First-principles data

KRb₂F₃ (I4/mmm) by SevenNet-l3i5 (machine-learned potential) (remark: without LO-TO splitting) → highest phonon wavenumber at q = 0 (without LO–TO splitting) 241 cm-1
SnSi₃ (Cm), +1.5% equibiaxial strain in (001) by r2SCAN meta-GGA (remark: without LO-TO splitting) → highest phonon wavenumber at q = 0 (without LO–TO splitting) 474 cm-1
Hf3ZrGe4Sb4 (I4mm), at 1 GPa by r2SCAN meta-GGA (remark: without LO-TO splitting) → highest phonon wavenumber at q = 0 (without LO–TO splitting) 219 cm-1
Na2CaCl4 (Cmmm) by PET-OMat-S (machine-learned potential) (remark: without LO-TO splitting) → highest phonon wavenumber at q = 0 (without LO–TO splitting) 255 cm-1